First-principles data

Within r²SCAN, RbYCu2Sb2 in P-3m1, No. 164 is found to have a volume of 27 A^3/atom.
Ba2BiScO5 in Ima2, No. 46 was studied in r²SCAN, where its volume equals 17 A^3/atom.
tetragonal Ruddlesden-Popper Sr3Hf2O7 was studied in r²SCAN, where its volume equals 15 A^3/atom.
CsLaS2 in R-3m, No. 166 was studied in r2SCAN+rVV10, where its volume equals 32 A^3/atom.